AuAg3Ti3 in Cmmm, under biaxial strain of -0.8% in the (010) plane by DFT (PBEsol) → DOS near EF (about ±0.4 eV) 0.625 states/eV per atom, spin polarization ratio near the Fermi energy 8.02 %, maximum site-projected spin moment 0.489 μ_B, ΔE vs. the undeformed cell 1.219 meV atom⁻¹, mean in-plane stress σ∥ (positive = tensile) -1.409 GPa
Bi2Ti3ScP2 in P-3m1, ordered, space group P3m1, 2% unlike pairs by DFT (r2SCAN) (remark: doubtful: a label or description may not fit the structure that was computed) → DOS near EF (about ±0.4 eV) 0.553 states/eV per atom, energy relative to the P3m1 ordering with 24% unlike pairs -9.653 meV atom⁻¹
Sn2Pd3Ni3 in P21/m by vdW-DF2 → DOS near EF (about ±0.4 eV) 0.671 states/eV per atom
ordered MnGa0.25Al0.75 in Pmmm, without spin polarization by WC → DOS near EF (about ±0.4 eV) 1.813 states/eV per atom
Zr8Fe3Pt in C222, +3.6% shear strain between [001] and [010] by LAK → DOS near EF (about ±0.4 eV) 0.894 states/eV per atom
CoMoSi in Pnma by hybrid DFT (HSE06) → DOS near EF (about ±0.4 eV) 0.506 states/eV per atom
In5BN5P in Cm by TM → DOS near EF (about ±0.4 eV) 0.041 states/eV per atom
Sc3Ca2S6 in C2/m by r2SCAN+D3(BJ)-ATM → DOS near EF (about ±0.4 eV) 0.304 states/eV per atom
In4B3P3As4 in R3m, pressurized to 4.5 GPa by DFT (PBEsol) → DOS near EF (about ±0.4 eV) 0.145 states/eV per atom
WVS3Se in P3m1, pressurized to 4 GPa by rVV10 → DOS near EF (about ±0.4 eV) 0.297 states/eV per atom, spin polarization ratio near the Fermi energy -30.68 %, maximum site-projected spin moment 0.739 μ_B
CeAs5 in P21/m by DFT (PBEsol) → DOS near EF (about ±0.4 eV) 1.623 states/eV per atom, spin polarization ratio near the Fermi energy 32.11 %, maximum site-projected spin moment 0.382 μ_B
Al6Ni5 in Immm, under biaxial strain of -1% in the (001) plane by DFT (r2SCAN) → DOS near EF (about ±0.4 eV) 0.389 states/eV per atom, ΔE vs. the undeformed cell 2.780 meV atom⁻¹, mean in-plane stress σ∥ (positive = tensile) -3.544 GPa